DFT results

compound, functional, remark, VBO (AlGaAs2 relative to AlInP2) [eV], CBO (AlGaAs2 relative to AlInP2) [eV]
"AlGaAs2(112) [P-4m2] [zincblende (110)]/AlInP2(100) [P-4m2] [zincblende (110)] stack, fit 4", HSE06, not checked against measurements, 0.39, -0.03